Task: estimate the r²SCAN result for Y3Rh4In (space group P4/mmm).
Answer: unscreened plasma energy of free electrons 3.50 eV, least unscreened plasma energy over polarisations 3.34 eV, lowest plasmon 12.09 eV, plasmonic quality −ε1/ε2 at 633 nm 0.22, sunlight absorbed by an opaque piece 43 % and daylight through a 10 nm film 37 %

Q: What does r²SCAN give for TiCo3Ir2Al2 (space group P-4m2)?
A: The unscreened plasma energy of free electrons is 3.28 eV, the least unscreened plasma energy over polarisations is 2.22 eV, the lowest plasmon is 19.56 eV, the sunlight absorbed by an opaque piece is 47 %, the daylight through a 10 nm film is 17 % and the width of hyperbolic range is 0.00 eV.